crystal & space group & case & theory & remark & volume [Å³/atom] \\
\hline
AlSbSe & P21/m & - & DFT (LDA) & - & 27.3 \\
ordered WSi₁.₅Ge₀.₅ & Amm2 & - & PET-OMAD-S (machine-learned potential) & - & 13.9 \\
CoAg₃ & Pm-3m & - & DFT-r2SCAN & - & 16.2 \\
ScFeGe & I4/mmm & spins antiparallel between neighbouring (100) planes & DFT-PBEsol & - & 15.7 \\
YScZr₆Cu₄ & Amm2 & - & DFT-PBEsol & doubtful: it relaxed to a cell whose proportions differ from the given one's by over 8% & 19.2 \\
Pd5Mn & Cmmm & - & PET-OMat-S (machine-learned potential) & - & 15.2 \\
V₂Pt₃Zn & P4/mmm & - & DFT-PBEsol & - & 13.9 \\
ZrNbSi2Bi2 & P4mm & -1.2% uniaxial strain along [001] & mBEEF & - & 19.9 \\